DFT results

compound & symmetry & method & remark & result \\
\hline
SrAu2SnS4 & I222 & r²SCAN+rVV10 and r²SCAN & signs depend on the cell's orientation & piezoelectric tensor component e14 -0.34 C/m2; piezoelectric tensor component e25 -0.09 C/m2; piezoelectric tensor component e36 -0.84 C/m2 \\
Bi2O2(SO3) & P1, #1 & r²SCAN & signs depend on the cell's orientation & piezoelectric tensor component e31 -0.46 C/m2; piezoelectric tensor component e32 0.57 C/m2; piezoelectric tensor component e33 -1.07 C/m2; piezoelectric tensor component e34 0.56 C/m2; piezoelectric tensor component e35 -0.55 C/m2; piezoelectric tensor component e36 0.12 C/m2 \\
Cd2SnGeP4 & I-4, #82 & r²SCAN & signs depend on the cell's orientation & piezoelectric tensor component e14 0.12 C/m2; piezoelectric tensor component e15 -0.02 C/m2; piezoelectric tensor component e31 -0.02 C/m2; piezoelectric tensor component e36 -0.03 C/m2 \\
InGaAs2 & I-42d & r²SCAN+rVV10 and r²SCAN & signs depend on the cell's orientation & piezoelectric tensor component e14 -0.12 C/m2; piezoelectric tensor component e36 -0.13 C/m2 \\
yttrium orthoaluminate & Pmc2_1, #26 & r²SCAN & signs depend on the cell's orientation & piezoelectric tensor component e15 0.42 C/m2; piezoelectric tensor component e24 0.83 C/m2; piezoelectric tensor component e31 -0.16 C/m2; piezoelectric tensor component e32 0.90 C/m2; piezoelectric tensor component e33 2.64 C/m2 \\
BaCaZnP2 & Cmc2_1, #36 & r²SCAN+rVV10 and r²SCAN & signs depend on the cell's orientation & piezoelectric tensor component e15 0.18 C/m2; piezoelectric tensor component e24 0.37 C/m2; piezoelectric tensor component e31 0.22 C/m2; piezoelectric tensor component e32 0.69 C/m2; piezoelectric tensor component e33 -1.12 C/m2 \\
Hg2SnSe4 & I-4 & r²SCAN+rVV10 and r²SCAN & signs depend on the cell's orientation & piezoelectric tensor component e14 0.40 C/m2; piezoelectric tensor component e15 0.00 C/m2; piezoelectric tensor component e31 -0.04 C/m2; piezoelectric tensor component e36 0.42 C/m2 \\
Mo2Te3Se & P3m1, #156 & r²SCAN+rVV10 and r²SCAN & signs depend on the cell's orientation & piezoelectric tensor component e15 0.02 C/m2; piezoelectric tensor component e22 0.03 C/m2; piezoelectric tensor component e31 0.03 C/m2; piezoelectric tensor component e33 0.19 C/m2 \\
Ba2NbF8 & Cm, #8 & r²SCAN and HSE06 & signs depend on the cell's orientation & piezoelectric tensor component e11 0.08 C/m2; piezoelectric tensor component e12 0.16 C/m2; piezoelectric tensor component e13 0.34 C/m2; piezoelectric tensor component e15 -0.03 C/m2; piezoelectric tensor component e24 -0.05 C/m2; piezoelectric tensor component e26 0.16 C/m2 \\
C8H6CdClN3O3S & P2_1, #4 & r²SCAN+rVV10 and r²SCAN & signs depend on the cell's orientation & piezoelectric tensor component e14 0.04 C/m2; piezoelectric tensor component e16 -0.01 C/m2; piezoelectric tensor component e21 0.07 C/m2; piezoelectric tensor component e22 0.08 C/m2; piezoelectric tensor component e23 0.09 C/m2; piezoelectric tensor component e25 -0.01 C/m2 \\
Tm3Au3Sb4 & I-43d, #220 & r²SCAN & signs depend on the cell's orientation & piezoelectric tensor component e14 -1.05 C/m2 \\
SCBO & I-42m, #121 & r²SCAN and HSE06 & signs depend on the cell's orientation & piezoelectric tensor component e14 -0.02 C/m2; piezoelectric tensor component e36 -0.03 C/m2 \\
cubic zirconium tungstate & P2_13, #198 & r²SCAN & signs depend on the cell's orientation & piezoelectric tensor component e14 0.17 C/m2 \\
AlSe & P63mc & r²SCAN+rVV10 and r²SCAN & signs depend on the cell's orientation & piezoelectric tensor component e15 -0.01 C/m2; piezoelectric tensor component e31 0.00 C/m2; piezoelectric tensor component e33 0.00 C/m2 \\
AgZn2InS4 & I-42m, #121 & r²SCAN & signs depend on the cell's orientation & piezoelectric tensor component e14 -0.21 C/m2; piezoelectric tensor component e36 -0.17 C/m2 \\
Ag2BeGeS4 & I-4, #82 & r²SCAN & signs depend on the cell's orientation & piezoelectric tensor component e14 0.33 C/m2; piezoelectric tensor component e15 -0.02 C/m2; piezoelectric tensor component e31 0.03 C/m2; piezoelectric tensor component e36 0.05 C/m2 \\
AgZn2AlS4 & I-42m, #121 & r²SCAN & signs depend on the cell's orientation & piezoelectric tensor component e14 -0.20 C/m2; piezoelectric tensor component e36 -0.11 C/m2 \\
BaCaAuSb & F-43m, #216 & r²SCAN+rVV10 and r²SCAN & signs depend on the cell's orientation & piezoelectric tensor component e14 0.16 C/m2 \\
LiP5 & Pna2_1, #33 & r²SCAN & signs depend on the cell's orientation & piezoelectric tensor component e15 0.04 C/m2; piezoelectric tensor component e24 0.40 C/m2; piezoelectric tensor component e31 -0.27 C/m2; piezoelectric tensor component e32 -0.02 C/m2; piezoelectric tensor component e33 -0.51 C/m2 \\
NbP2Se6 & P1, #1 & r²SCAN+rVV10 and HSE06 & signs depend on the cell's orientation & piezoelectric tensor component e21 -0.10 C/m2; piezoelectric tensor component e22 0.15 C/m2; piezoelectric tensor component e23 0.05 C/m2; piezoelectric tensor component e24 0.04 C/m2; piezoelectric tensor component e25 -0.06 C/m2; piezoelectric tensor component e26 0.02 C/m2 \\
Ag2BeSiSe4 & I-4, #82 & r²SCAN & signs depend on the cell's orientation & piezoelectric tensor component e14 0.32 C/m2; piezoelectric tensor component e15 -0.01 C/m2; piezoelectric tensor component e31 0.01 C/m2; piezoelectric tensor component e36 -0.01 C/m2 \\
SrAl2SiO3N2 & P2_12_12_1, #19 & r²SCAN & signs depend on the cell's orientation & piezoelectric tensor component e14 0.24 C/m2; piezoelectric tensor component e25 0.25 C/m2; piezoelectric tensor component e36 -0.02 C/m2 \\
La5Gd3O12 & P1, #1 & r²SCAN and HSE06 & signs depend on the cell's orientation & piezoelectric tensor component e31 -0.03 C/m2; piezoelectric tensor component e32 -0.04 C/m2; piezoelectric tensor component e33 -0.06 C/m2; piezoelectric tensor component e34 -0.01 C/m2; piezoelectric tensor component e35 -0.01 C/m2; piezoelectric tensor component e36 -0.01 C/m2 \\
CaWON2 & P1, #1 & r²SCAN & signs depend on the cell's orientation & piezoelectric tensor component e21 -0.44 C/m2; piezoelectric tensor component e22 1.60 C/m2; piezoelectric tensor component e23 -0.02 C/m2; piezoelectric tensor component e24 -1.94 C/m2; piezoelectric tensor component e25 -0.61 C/m2; piezoelectric tensor component e26 -0.96 C/m2 \\